Computed values

F at an interstitial site in amorphous InGaZnO4 formed by cooling at 3 K/ps (averaged over sites) was studied in DD-PBE0 (remark: a learned potential made the glass; not checked against measurements; a lower hop is often missed; one hop doesn't show how mobile it is), where its lowest single-jump migration energy of F (charge -1) equals 0.99 eV.
Within HISS, a molecule of N2 occupying an interstice of the amorphous Ga2O3 network (mean over sites beside voids) (remark: a learned potential made the glass; not checked against measurements; a lower hop is often missed; one hop doesn't show how mobile it is) is found to have a lowest E_m (single N2 hop, q = 0) of 2.98 eV.